DFT results

Co₂PtNiAl₄ [R3̄m], neutral Co-on-Ni antisite, 32-atom cell, from the pure elements by DFT (PBEsol) → formation energy -0.04 eV
Co3Te4 [R-3m], neutral Co vacancy (next to 6 Te), 28-atom cell, Co-rich by rVV10 → formation energy 1.31 eV
InGa3P2As2 [P3m1], neutral As vacancy (next to 4 Ga), 32-atom cell, from the pure elements by DFT (PBEsol) → formation energy 3.00 eV
TiIrSi [Pnma], neutral Ti vacancy, 24-atom cell, from the pure elements by PET-MAD-S 1.6 (machine-learned potential) → formation energy 3.42 eV
ordered Hf₀.₅Ti₀.₅WO₄ [Cmm2], neutral O vacancy (site 3 of 4), 24-atom cell, from the pure elements by DFT (PBEsol) → formation energy 5.73 eV
In2Al2NAs3 [Amm2], neutral In vacancy (next to 2 As and 2 N), 32-atom cell, from the pure elements by DFT (PBEsol) → formation energy 2.01 eV
ordered In₀.₇₅Al₀.₂₅P₀.₂₅As₀.₇₅ [Pm], neutral interstitial In, 32-atom cell, from the pure elements by PBEsol+D3(BJ) (remark: doubtful: it includes the strain energy of another functional's geometry) → formation energy 2.83 eV
InAu2Bi [Pm], neutral Bi vacancy, 24-atom cell, from the pure elements by DFT (r2SCAN) → formation energy 0.75 eV
Ba₂RuAlO₆ [R3̄m], neutral O vacancy (site 2 of 2), 40-atom cell, from the pure elements by MACE-MPA-0 (machine-learned potential) (remark: not the ground state) → formation energy 2.94 eV
In2AlPSb2 [P3m1], neutral Al-on-In antisite (site 4 of 4), 48-atom cell, from the pure elements by DFT (LDA) (remark: doubtful: it includes the strain energy of another functional's geometry) → formation energy -0.34 eV
Hf₄GeC₂Bi [P6̄m2], neutral C vacancy, 32-atom cell, from the pure elements by DFT (PBEsol) → formation energy 3.19 eV
TiCoPtAl [I-4m2], neutral Pt vacancy, 32-atom cell, from the pure elements by DFT (r2SCAN) → formation energy 2.92 eV